First-principles data

We ran PW91 on a neutral interstitial H atom in WC-type niobium mononitride [No. 187] (36-atom cell, N-rich) (remark: doubtful: it includes the strain energy of another functional's geometry) and found that its defect formation energy is 0.82 eV. We ran PBEsol on a neutral vacant Zn site (site 1 of 6) in Zn<sub>3</sub>S<sub>2</sub>Se [No. 8] (36-atom cell, from the pure elements) and found that its defect formation energy is 3.76 eV. We ran MACE-MPA-0+D3(BJ) (machine-learned potential) on a neutral interstitial O atom in InGa<sub>2</sub>Al<sub>3</sub>As<sub>6</sub> [No. 1] (24-atom cell, from the pure elements) and found that its defect formation energy is -1.71 eV. When a neutral Ta vacancy (3-fold site) in TaNbN2 [Cm] (24-atom cell, from the pure elements) is calculated with PBE, the defect formation energy is 4.31 eV. We ran PBE on neutral antisite N on the C sublattice (site 1 of 2) in Zr<sub>4</sub>C<sub>3</sub>N [No. 166] (32-atom cell, from the pure elements) and found that its defect formation energy is -1.74 eV. When neutral antisite Zn on the Mg sublattice (site 2 of 2) in ordered Mg<sub>0.8</sub>Zn<sub>0.2</sub>O [No. 12] (30-atom cell, from the pure elements) is calculated with MACE-MPA-0 (machine-learned potential), the defect formation energy is 2.78 eV. When a neutral vacant O site (next to 1 Hf, 1 Ta and 2 Zr) in HfZrTa<sub>2</sub>O<sub>8</sub> [No. 6] (24-atom cell, from the pure elements) is calculated with PBEsol, the defect formation energy is 5.60 eV. When neutral antisite Ta on the Li sublattice in ferroelectric lithium tantalate (40-atom cell, from the pure elements) is calculated with SCAN (remark: doubtful: it includes the strain energy of another functional's geometry), the defect formation energy is 4.47 eV. We ran RPBE on a neutral vacant Hg site (site 3 of 3) in Cd<sub>2</sub>Hg<sub>3</sub>Se<sub>2</sub>Te<sub>3</sub> [No. 8] (30-atom cell, from the pure elements) (remark: doubtful: it includes the strain energy of another functional's geometry) and found that its defect formation energy is 1.54 eV. We ran MACE-MPA-0 (machine-learned potential) on a neutral vacant Ge site (site 1 of 2) in ordered Sn<sub>0.25</sub>Ge<sub>0.75</sub>O<sub>2</sub> [No. 65] (24-atom cell, from the pure elements) and found that its defect formation energy is 10.70 eV. When the neutral As self-interstitial in B<sub>2</sub>AlAsSb<sub>2</sub> [No. 156] (24-atom cell, from the pure elements) is calculated with PET-OMat-S (machine-learned potential), the defect formation energy is 3.45 eV. When neutral antisite Ga on the As sublattice (next to 4 Ga) in InGaAsP [No. 25] (24-atom cell, from the pure elements) is calculated with PET-OMat-S (machine-learned potential), the defect formation energy is 1.90 eV. We ran r2SCAN on a neutral vacant In site (site 2 of 7) in In<sub>7</sub>P<sub>2</sub>As<sub>5</sub> [No. 160] (42-atom cell, from the pure elements) (remark: doubtful) and found that its defect formation energy is 4.03 eV. When the neutral O self-interstitial in cubic STO (40-atom cell, from the pure elements) is calculated with MACE-MPA-0+D3(BJ) (machine-learned potential), the defect formation energy is 3.51 eV. We ran r2SCAN on a neutral vacant Cd site (site 6 of 6) in Cd<sub>3</sub>SeTe<sub>2</sub> [No. 6] (24-atom cell, from the pure elements) (remark: doubtful: it includes the strain energy of another functional's geometry) and found that its defect formation energy is 2.88 eV. When a neutral vacant Zr site in cubic BZO (40-atom cell, from the pure elements) is calculated with PBEsol, the defect formation energy is 16.40 eV. When the point defect Rhᵢ (q = 0) in BaSrRh₄Ge₄ [C2/m] (30-atom simulation cell, with respect to the elemental phases) is calculated with PET-OMat-S (machine-learned potential), the defect formation energy is 1.16 eV. We ran PET-OMat-S (machine-learned potential) on a neutral Zn vacancy in MoSi2-type Ti2Zn [I4/mmm] (27-atom cell, Zn-rich) and found that its defect formation energy is 1.70 eV. When a neutral Al vacancy (site 2 of 2) in Ga2AlN3 [P3m1] (48-atom cell, from the pure elements) is calculated with SevenNet-0+D3(BJ) (machine-learned potential), the defect formation energy is 9.54 eV. We ran LAK on neutral antisite Sn on the Co sublattice in Remeika phase La<sub>3</sub>Co<sub>4</sub>Sn<sub>13</sub> (40-atom cell, from the pure elements) (remark: doubtful: it includes the strain energy of another functional's geometry) and found that its defect formation energy is 3.52 eV. We ran PBEsol on neutral antisite vanadium on the P sublattice in ZrVP [No. 62] (24-atom cell, from the pure elements) and found that its defect formation energy is 4.93 eV. We ran PBE on a neutral vacant C site (next to 3 C) in silicon carbide (SiC) [No. 8] (30-atom cell, Si-rich) and found that its defect formation energy is 1.35 eV. We ran PET-OMAD-S (machine-learned potential) on neutral antisite Ti on the Ta sublattice (site 1 of 2) in Ti<sub>2</sub>NbTa<sub>2</sub>C<sub>5</sub> [No. 8] (30-atom cell, from the pure elements) and found that its defect formation energy is -0.53 eV. When a neutral interstitial O atom in hcp titanium (36-atom cell, from the pure elements) is calculated with r2SCAN, the defect formation energy is -6.11 eV.